With PET-OMat-S (machine-learned potential), we obtain for a neutral Al vacancy (site 1 of 2) in MgAl3B8 in Pmmm (48-atom cell, from the pure elements) a formation energy E_f of 0.5 eV.
Calculations on a (100) slab of indium aluminum arsenide In2AlAs3 in I-4m2 (8.4 Å film) with optB88-vdW yield an ionization potential of 5.1 eV.
With SevenNet-l3i5 (machine-learned potential), we obtain for a Zr-for-Ti substitution (Zr_Ti) (site 1 of 2) in lithium titanium sulfide LiTi3S6 in P-3m1 (1 in 12) (remark: doubtful: it includes the strain energy of another functional's geometry) a substitution energy E_sub of -0.3 eV.
With SevenNet-l3i5+D3(BJ) (machine-learned potential), we obtain for a Ta-for-Hf substitution (Ta_Hf) in zirconium hafnium oxide ZrHfO4 in P-4m2 (1 in 4) a substitution energy E_sub of 2.8 eV.
With r2SCAN meta-GGA, we obtain for a P-for-Se substitution (P_Se) (site 1 of 3) in Zn6S2Se3Te in P3m1 (1 in 9) an a-axis length of 3.967 Å, a lattice constant c of 19.71 Å, an average nearest-neighbor distance at the 4-coordinate dopant site of 2.296 Å and a change in cell volume per atom of -0.889 %.
With Stillinger-Weber (force field), we obtain for Zn4S3Se in Cm a volume of 21 Å³ per atom.
Calculations on the (100) surface of HfO2 in P42/nmc (5.3 Å film) with DFT-LDA yield an electron affinity χ of 2.4 eV. Experimentally, HfO2 (phase not stated) has an electron affinity of 2.5 eV.
Calculations on a two-dimensional crystal of Ge2SSe in P21/m (1 layer) with DFT (PBE) yield an electron affinity χ of 3.3 eV.